Calculated properties

At the HSE06 level, IrP2 (iridium diphosphide) in P2_1/c, No. 14 shows a calculated energy band gap of 1.2 eV. Measurements on it find an optical gap of 1.1 eV (298 K).
At the HSE06 level, SO2 in Aea2 shows a calculated energy band gap of 4.1 eV.
According to HSE06, Li16Al4SiTe12 in I23, No. 197 has a calculated energy band gap of 2.6 eV.
According to HSE06, Tl4MgNb2O8 in C2/m, No. 12 has a calculated energy band gap of 3.1 eV.